Simulation summary

Formula  Symmetry  Method  Theoretical lowest direct bandgap [eV]  experimental value
MgZnSe2  P3m1  DFT (LDA)  1.570  -
wurtzite gallium arsenide  #186  GW (G0W0 from LDA)  0.918  GaAs (cubic, F-43m): band gap 1.42 eV (direct)
TaNbN2  Imm2  hybrid DFT (HSE06)  1.113  -
polar orthorhombic hafnium oxide  #29  DFT (LDA)  4.532  HfO2 (phase not stated): smallest direct gap 5.9 eV